Simulation summary

* tetragonal ScZrRh6 (P4/mmm): r2SCAN electronic density of states near the Fermi level (within about 0.4 eV) 0.873 states/eV per atom
* tetragonal InCuFe2Se4 (I-42m), zinc substituting for indium, substitution level 1/4: PBEsol electronic density of states near the Fermi level (within about 0.4 eV) 0.674 states/eV per atom, net spin magnetisation per cell 0.002 μB, max. atomic spin moment m_s 2.870 μB
* trigonal NbPtS4 (P-3m1), bromine substituting for sulfur (next to 3 Nb), substitution level 1/16: r2SCAN+D3(BJ) electronic density of states near the Fermi level (within about 0.4 eV) 0.303 states/eV per atom
* orthorhombic W2BC2 (Imm2): revTPSS electronic density of states near the Fermi level (within about 0.4 eV) 0.430 states/eV per atom
* orthorhombic Au5Ag6Sn (Immm), neutral gold vacancy (site 2 of 3), 36-atom host supercell: r2SCAN electronic density of states near the Fermi level (within about 0.4 eV) 0.275 states/eV per atom
* tetragonal Ta2Co3Al3 (P-4m2): SOGGA electronic density of states near the Fermi level (within about 0.4 eV) 1.008 states/eV per atom, spin polarisation in the vicinity of the Fermi level -6.32 %, max. atomic spin moment m_s 0.562 μB
* tetragonal Ca2RuRh3Si4 (P-4m2), neutral calcium vacancy, 30-atom host supercell: r2SCAN electronic density of states near the Fermi level (within about 0.4 eV) 0.391 states/eV per atom
* hexagonal NbRuGe (P-6m2): vdW-DF-cx electronic density of states near the Fermi level (within about 0.4 eV) 0.549 states/eV per atom
* tetragonal FeCoNi2 (P4/mmm), neutral iron-on-nickel antisite defect, 32-atom host supercell: PBEsol electronic density of states near the Fermi level (within about 0.4 eV) 0.885 states/eV per atom, spin polarisation in the vicinity of the Fermi level -41.34 %, net spin magnetisation per cell 45.73 μB, max. atomic spin moment m_s 2.717 μB
* triclinic ordered SnS1.5Te0.5 (P1), selenium substituting for tellurium (site 1 of 2), substitution level 1/4: HISS electronic density of states near the Fermi level (within about 0.4 eV) 0.050 states/eV per atom
* trigonal PtAuGa2 (P-3m1), silicon substituting for gallium, Si doping level: 16.7%: PBEsol electronic density of states near the Fermi level (within about 0.4 eV) 0.395 states/eV per atom
* InCr4CoSe8 (F-43m), neutral Cu interstitial, 28-atom cell: PBEsol electronic density of states near the Fermi level (within about 0.4 eV) 0.440 states/eV per atom, spin polarisation in the vicinity of the Fermi level 70.35 %, net spin magnetisation per cell 20.47 μB, max. atomic spin moment m_s 2.943 μB